First-principles data

Formula & Case & Method & Remark & Result \\
\hline
Ru (0001), bare & reaction Ru(dmbd)(CO)3 → Ru(dmbd)(CO)2* + CO* (Ru(dmbd)(CO)3 = tricarbonyl(2,3-dimethylbutadiene)ruthenium) at a full inhibitor layer of trimethoxy(propyl)silane (bound by Si(nPr)(OMe)3 → SiC6H15O3* + ½ H2; 1.9 per nm²), 10 Pa gas pressure, 1.57 nm² cell & transition-state theory on r2SCAN+rVV10 & not checked against measurements; from a constrained structure, not a true saddle; the inhibitors move aside, over an unknown barrier; the top may be a constrained point on the way into the layer; with estimated vibrations & log10 of net reaction events per site per second at 150 °C, disregarding competing reactions -28.3; log10 of net reaction events per site per second at 250 °C, disregarding competing reactions -23.4; log10 of net reaction events per site per second at 350 °C, disregarding competing reactions -20.0 \\
non-crystalline SiO₂ with 4.1 surface OH groups per square nanometer & reaction O-H* + Ru(chd)(CO)3 → O-Ru(CO)3(chd·H)* (Ru(chd)(CO)3 = tricarbonyl(1,3-cyclohexadiene)ruthenium) at a full inhibitor layer of acetic acid (bound by AcOH + OH* → C2H3O2* + H2O; 3.4 per nm²), less one molecule per cell,, 10 Pa gas pressure, 1.45 nm² cell & transition-state theory on r2SCAN+rVV10 & not checked against measurements; an unconfirmed saddle; one patch of a glass that a learned potential made; the product can fall back, so it assumes a further step that takes 1 s; the slab has a lower form; with estimated vibrations & log10 of net reaction events per site per second at 150 °C, disregarding competing reactions -16.0; log10 of net reaction events per site per second at 250 °C, disregarding competing reactions -15.9; log10 of net reaction events per site per second at 350 °C, disregarding competing reactions -15.8 \\
hydroxylated monoclinic ZrO2(-111), with 4.5 bridging OH per nm², carrying the product of O-H* + RuCp2 → O-Ru(C5H5)* + CpH & reaction Ru(C5H5)* + H2 → RuH(C5H5)* + H* (with that H on an atom that held the fragment), 10 Pa gas pressure, 1.33 nm² cell & transition-state theory on rev-vdW-DF2//r2SCAN+rVV10 & not checked against measurements; a lower path may exist; the precursor's own reaction is doubtful; the product can fall back, so it assumes a further step that takes 1 s & log10 of net reaction events per site per second at 150 °C, disregarding competing reactions -7.7; log10 of net reaction events per site per second at 250 °C, disregarding competing reactions -7.6; log10 of net reaction events per site per second at 350 °C, disregarding competing reactions -8.1; log10 of net reaction events per site per second at 450 °C, disregarding competing reactions -8.4 \\
amorphous HfO2 with 6.7 OH per nm² & reaction SnCl4 → SnCl3* + Cl*, 1.19 nm² cell, gas at 10 Pa & transition-state theory on rev-vdW-DF2//r2SCAN+rVV10 & this method missed its lab check on sticking probabilities; one patch of a glass that a learned potential made; the product can fall back, so it assumes a further step that takes 1 s & log10 of net reaction events per site per second at 150 °C, disregarding competing reactions -4.8; log10 of net reaction events per site per second at 250 °C, disregarding competing reactions -3.9; log10 of net reaction events per site per second at 350 °C, disregarding competing reactions -4.0; log10 of net reaction events per site per second at 450 °C, disregarding competing reactions -5.3 \\
W (110), bare & reaction Ru(EtCp)2 → C14H17Ru* + H* (by C-H scission; Ru(EtCp)2 = bis(ethylcyclopentadienyl)ruthenium) at a full inhibitor layer of (dimethylamino)trimethylsilane (bound by SiMe3(NMe2) → SiC5H14N* + ½ H2; 2.0 per nm²), 10 Pa gas pressure, 1.48 nm² cell & transition-state theory on rev-vdW-DF2//r2SCAN+rVV10 & not checked against measurements; assumes that the H is carried off; the inhibitors move aside, over an unknown barrier; with estimated vibrations & log10 of net reaction events per site per second at 150 °C, disregarding competing reactions -10.9; log10 of net reaction events per site per second at 250 °C, disregarding competing reactions -9.2; log10 of net reaction events per site per second at 350 °C, disregarding competing reactions -8.0 \\
a-Si₃N₄ with an areal density of 4.3 per nm² for NH₂ and 4.3 per nm² for NH & reaction Mo(MeCp)(CO)2(NO) → Mo(MeCp)(CO)(NO)* + CO (Mo(MeCp)(CO)2(NO) = dicarbonyl(methylcyclopentadienyl)(nitrosyl)molybdenum) at a full inhibitor layer of acetylacetone (enol) (bound by Hacac + NH2* → C5H7O2* + NH3; 3.4 per nm²), less one molecule per cell,, 10 Pa gas pressure, 1.16 nm² cell & transition-state theory on rev-vdW-DF2//r2SCAN+rVV10 & not checked against measurements; an unconfirmed saddle; its edge-sharing tetrahedra may be unusually reactive; one patch of a glass that a learned potential made; the slab has a lower form; with estimated vibrations & log10 of net reaction events per site per second at 150 °C, disregarding competing reactions -23.9; log10 of net reaction events per site per second at 250 °C, disregarding competing reactions -19.7; log10 of net reaction events per site per second at 350 °C, disregarding competing reactions -16.8 \\
non-crystalline Al₂O₃ with 7.2 surface OH groups per square nanometer & reaction O-H* + MoOCl4 → O-MoOCl3* + HCl at a full inhibitor layer of (dimethylamino)trimethylsilane (bound by SiMe3(NMe2) + H* → SiC3H9* + C2H7N; 2.7 per nm²), 10 Pa gas pressure, 1.11 nm² cell & transition-state theory on rev-vdW-DF2//r2SCAN+rVV10 & not checked against measurements; one patch of a glass that a learned potential made; the slab has a lower form; with estimated vibrations & log10 of net reaction events per site per second at 250 °C, disregarding competing reactions -8.1; log10 of net reaction events per site per second at 400 °C, disregarding competing reactions -6.4; log10 of net reaction events per site per second at 550 °C, disregarding competing reactions -5.2 \\
amorphous InGaZnO4 with 6.9 OH per nm² & reaction Ru(tmm)(CO)3 → Ru(tmm)(CO)2* + CO (Ru(tmm)(CO)3 = tricarbonyl(trimethylenemethane)ruthenium), 1.16 nm² cell, gas at 10 Pa & transition-state theory on rev-vdW-DF2//r2SCAN+rVV10 & this method missed its lab check on sticking probabilities; one patch of a glass that a learned potential made; the slab has a lower form; with estimated vibrations & log10 of net reaction events per site per second at 150 °C, disregarding competing reactions -12.3; log10 of net reaction events per site per second at 250 °C, disregarding competing reactions -10.0; log10 of net reaction events per site per second at 350 °C, disregarding competing reactions -8.5; log10 of net reaction events per site per second at 450 °C, disregarding competing reactions -7.4 \\
TiN(111) surface with a full O monolayer at bulk-continuation N sites, one in three O present as O-H & reaction Mo(CO)6 → Mo(CO)5* + CO, 10 Pa gas pressure, 0.93 nm² cell & transition-state theory on optB88-vdW//r2SCAN+rVV10 & r2SCAN+rVV10 missed its lab check on sticking probabilities; the saddle may be that of another motion & log10 of net reaction events per site per second at 150 °C, disregarding competing reactions -8.4; log10 of net reaction events per site per second at 250 °C, disregarding competing reactions -6.8; log10 of net reaction events per site per second at 350 °C, disregarding competing reactions -5.6; log10 of net reaction events per site per second at 450 °C, disregarding competing reactions -4.8 \\
amorphous Ta2O5 with 4.7 OH per nm² & reaction O-H* + MoO2Cl2 → O-MoOCl2(OH)* at a full inhibitor layer of aniline (bound by aniline + OH* → C6H6N* + H2O; 3.9 per nm²), less one molecule per cell,, 1.27 nm² cell, gas at 10 Pa & transition-state theory on HSE06-D3(BJ)//r2SCAN+rVV10 & not checked against measurements; an unconfirmed saddle; one patch of a glass that a learned potential made; the product can fall back, so it assumes a further step that takes 1 s; the slab has a lower form; with estimated vibrations & log10 of net reaction events per site per second at 250 °C, disregarding competing reactions -6.1; log10 of net reaction events per site per second at 400 °C, disregarding competing reactions -7.8; log10 of net reaction events per site per second at 550 °C, disregarding competing reactions -8.9 \\
Mo native oxide, modeled as a-MoO₃ with 4.1 OH/nm² & reaction C3H9OSi* + H2 → C3H10OSi + H* at a full inhibitor layer of (dimethylamino)trimethylsilane (bound by SiMe3(NMe2) + H* → SiC3H9* + C2H7N; 2.7 per nm²), 10 Pa gas pressure, 1.46 nm² cell & transition-state theory on r2SCAN+rVV10 & this method missed its lab check on layers' densities and losses; a higher saddle may lie on the way; one patch of a glass that a learned potential made; the loss may only thin the layer & log10 of net reaction events per site per second at 150 °C, disregarding competing reactions -13.6; log10 of net reaction events per site per second at 250 °C, disregarding competing reactions -10.5; log10 of net reaction events per site per second at 350 °C, disregarding competing reactions -8.4; log10 of net reaction events per site per second at 450 °C, disregarding competing reactions -6.9 \\
Cu (111), bare & reaction Ru(tmm)(CO)3 → Ru(CO)3* + tmm* (Ru(tmm)(CO)3 = tricarbonyl(trimethylenemethane)ruthenium) at a full inhibitor layer of benzenethiol (bound by PhSH → C6H5S* + ½ H2; 5.4 per nm²), less one molecule per cell,, 10 Pa gas pressure, 1.48 nm² cell & transition-state theory on optB88-vdW//r2SCAN+rVV10 & not checked against measurements; a lower path may exist; from a constrained structure, not a true saddle; includes a rearrangement of the surface; the final products' energy is unknown; the inhibitors move aside, over an unknown barrier; the top may be a constrained point on the way into the layer; with estimated vibrations & log10 of net reaction events per site per second at 150 °C, disregarding competing reactions -47.3; log10 of net reaction events per site per second at 250 °C, disregarding competing reactions -38.4; log10 of net reaction events per site per second at 350 °C, disregarding competing reactions -32.3 \\